Simulation summary

* hydroxylated β-Ga2O3(010), with 5.8 terminal OH and 5.8 bridging OH per nm², Mo atom (in ClMoO2; bonded to 2 O and Cl, and to 3 O of the surface) of the adsorbed product of the step O-H* + MoO2Cl2 → O-MoO2Cl* + HCl, coverage 0.73 per nm²: r2SCAN on r2SCAN+rVV10 geometries (remark: the product may have lower forms) Bader charge of Mo (ground state) 2.66 e
* gaseous InCl2(thf), name: dichloro(tetrahydrofuran)indium: ωB97M-V//ωB97X-D3(BJ) (remark: not checked against measurements) adiabatic electron affinity 2.82 eV
* α-alumina (R-3c), complex of H at an interstitial site and a missing Al atom, charge 0, spin 1, about C1 symmetry, nucleus: Al with 6 O at 1.83 to 1.96 Å, 1.87 Å from the atom with the most spin: HSE06 hybrid DFT (remark: the ground state is unsure; the isotropic part lacks core polarization) principal ²⁷Al hyperfine value (smallest in size) -11.3 MHz, principal ²⁷Al hyperfine value (middle in size) -13.2 MHz, principal ²⁷Al hyperfine value (largest in size) -13.3 MHz
* amorphous InGaZnO4, In atom (neighbours O at 2.01, 2.03, 2.17, 2.18 and 2.48 Å; nearest metal Ga at 3.03 Å), defect-free, quenched sample 4: r2SCAN meta-GGA (remark: not checked against measurements; a learned potential made the glass) initial-state In 1s binding-energy shift (relative to its element's mean in the defect-free film) -0.07 eV
* unsupported 10-cation-layer Hf0.5Zr0.5O2 (100) slab cleaved from the tetragonal P42/nmc phase, Miller indices referred to a 3.6 × 3.6 × 5.2 Å cell, alternating Hf and Zr planes, clean surface: r2SCAN+rVV10 (remark: not checked against measurements; it may have no barrier to the lower form; only metastable) mean bond length in cation layer 1 (counted from the surface, mean of both faces) 2.117 Å, mean bond length in cation layer 2 (counted from the surface, mean of both faces) 2.134 Å, mean bond length in cation layer 3 (counted from the surface, mean of both faces) 2.172 Å, mean bond length in cation layer 4 (counted from the surface, mean of both faces) 2.156 Å, mean bond length in cation layer 5 (counted from the surface, mean of both faces) 2.163 Å
* diamond (carbon), Mg on a lattice site, charge state 0, S = 1, approximately C_3v symmetry: HSE06 hybrid DFT (remark: such values missed their lab check; not corrected for spin contamination) zero-field splitting D (spin-spin part only) 2302 MHz, size of the zero-field splitting E (spin-spin part only) 0.00 MHz
* monolayer SnTe (SnS type), armchair strain: +4%, zigzag axis: fixed, ions relaxed, initial structure: polar: r2SCAN+rVV10 (remark: not checked against measurements) lattice constant along the armchair axis 4.789 Å, lattice constant along the zigzag axis 4.501 Å, thickness between its outer atomic planes 2.95 Å, polar displacement of the metals along the armchair axis 0.350 Å, in-plane 2D polarization 301 pC/m, effective charge of a metal atom over its polar displacement 5.8 e
* tetragonal P42/nmc phase of HfO2 with Al (6.25% of cation sites) and Ti (3.12% of cation sites), charge-balanced by vacancies on 1.56% of the O sublattice, fully relaxed, single Hf29Al2TiO63 SQS: r2SCAN+rVV10 (remark: the tetragonal cell is distorted, and is tetragonal only on average) effective coordination number of O 3.2, mean bond length of O 2.095 Å
* aluminum (Al), single-crystalline, specularity parameter p = 0, average over crystal orientations: PBEsol + a Boltzmann size-effect model thin-film resistivity at 295 K (5 nm thick) 6.77 μΩ cm, thin-film resistivity at 295 K (10 nm thick) 4.71 μΩ cm, thin-film resistivity at 295 K (20 nm thick) 3.55 μΩ cm, thin-film resistivity at 295 K (50 nm thick) 2.80 μΩ cm
* bare Cu(111) slab, reaction HfCl4 → HfCl3* + Cl* at a full inhibitor layer of pyridine (bound by pyridine → C5H4N* + ½ H2; 4.7 per nm²), less one molecule per cell,, in-plane cell area 1.48 nm²: rev-vdW-DF2//r2SCAN+rVV10 (remark: not checked against measurements; the inhibitors move aside, over an unknown barrier; the top may be a constrained point on the way into the layer) transition-state energy (relative to the separated reactants) -0.44 eV, shift of the transition-state energy by the inhibitor (inhibited less uninhibited surface, each at its best site) 0.19 eV
* oxygen vacancy with incorporated fluorine near the interface between amorphous Al2O3 and the amorphous InGaZn4O7 beneath it, 0.7 Å from interface 1 on the amorphous Al2O3 side: HISS (remark: one site in one model; includes a wider rearrangement of the stack; a lower structure may be missing; not checked against measurements) passivation reaction energy (negative if exothermic) exchanging atoms with F2 molecules (Fermi level at mid-gap of amorphous InGaZn4O7) -3.48 eV, passivation reaction energy (negative if exothermic) from HF, releasing 1/2 H2 (Fermi level at mid-gap of amorphous InGaZn4O7) -0.44 eV
* bare W(110) slab, reaction SiMe3Cl → C3H8ClSi* + H* (by C-H scission; SiMe3Cl = chlorotrimethylsilane), in-plane cell area 1.13 nm²: optB88-vdW//r2SCAN+rVV10 (remark: r2SCAN+rVV10 missed its lab check on barriers) activation barrier (from the adsorbed state) 0.68 eV, transition-state energy (relative to the separated reactants) -0.05 eV
* the gas-phase reaction Al(CH3CH(CH2)CH3)I2 → AlHI2 + CH3C(CH2)CH3: transition-state theory on PBE0-D3(BJ) with Lindemann falloff (remark: the same calculation in ωB97M-V missed its lab check on main-group rates; the saddle lies below the separated products) log10 of the rate constant in s⁻¹ (300 °C, in 100 Pa of N2) 2.7
* diamond-cubic Ge (Fd-3m), Zr on Ge's site, neutral, Zr relaxed off the site, 1e20 defects/cm³: HSE06 (partly with r2SCAN force constants) + T-matrix and Boltzmann transport (remark: the same calculation in r2SCAN missed its lab check; from a small supercell, whose images affect the defect strongly) mean phonon-defect scattering rate from the mass change alone (0.5 THz) 0.00070 ns⁻¹, mean phonon-defect scattering rate from the mass change alone (1 THz) 0.013 ns⁻¹, mean phonon-defect scattering rate from the mass change alone (1.5 THz) 0.098 ns⁻¹, mean phonon-defect scattering rate from the mass change alone (2 THz) 0.91 ns⁻¹, mean phonon-defect scattering rate from the mass change alone (3 THz) 1.9 ns⁻¹, mean phonon-defect scattering rate from the mass change alone (4 THz) 0.88 ns⁻¹
* V_O–S complex near the a-SiO2/a-InGaZnO4 interface, model 2, 1.2 Å from interface 1 on the amorphous InGaZnO4 side: HSE06 hybrid DFT (remark: one site in one model; its depth differs with its charge) net spin moment (charge state +2) 0.00 μB, length of the S atom's shortest bond, to O (charge state +2) 1.65 Å, intrinsic atomic orbital (IAO) charge of the S atom (charge state +2) -0.03 e
* *CH3CH2OH → *CH3CH2O + *H on Rh(111) predosed with chlorine to 6.0 atoms nm⁻², slab cell with a surface area of 1.01 nm²: r2SCAN+rVV10//rev-vdW-DF2 (remark: the same calculation in rev-vdW-DF2 missed its lab check on clean surfaces' barriers; any barrier to entering the layer is left out; the slab's lower magnetic state isn't used) energy of the transition state relative to the gas-phase reactant 0.13 eV